| Compound | Symmetry | Method | ΔE_mix vs. Pmm2 Ga3AlP3Sb and Pmm2 In3AlP3Sb [meV per atom] |
|---|---|---|---|
| orthorhombic AlGaIn2P3Sb | #25 | PBEsol | 6.279 |